Simulation summary

Q: What does MACE-MPA-0+D3(BJ) (machine-learned potential) give for Ba2BiNbO6 in C2/m?
A: The lowest optical phonon at the zone centre (negative if imaginary) is 47.83 cm⁻¹.

Q: What does GGA-PBEsol give for LaCu2Ga2 in I4/mmm?
A: The volume is 18 Å³ per atom.

Task: estimate the GGA-PBEsol result for MoB4 in P63/mmc.
Answer: elastic constant C33 932.5 GPa, elastic constant C44 194.3 GPa, Poisson's ratio (Hill average) 0.196, longitudinal speed of sound in a polycrystal 10.18 km/s, transverse speed of sound in a polycrystal 6.258 km/s and elastic Debye temperature 1022 K

Q: What does HISS give for VRh2Ga in P4/mmm?
A: The theoretical band gap is 0.0 eV.

Task: estimate the r²SCAN+D3(BJ) result for HfTiSn2C4 in P3m1.
Answer: volume 15 Å³ per atom

Task: estimate the optB88-vdW result for ZrPt2S2Te4 in P3m1 (at 0.5 GPa).
Answer: density of states within about 0.2 eV of the Fermi level 0.484 states/eV per atom

Q: What does TPSSh give for Mg2Pb2S3Se in R3m?
A: The theoretical band gap is 1.9 eV.

Q: What does HSE give for YCoIn2 in Cmcm?
A: The lowest optical phonon at the zone centre (negative if imaginary) is 86.96 cm⁻¹.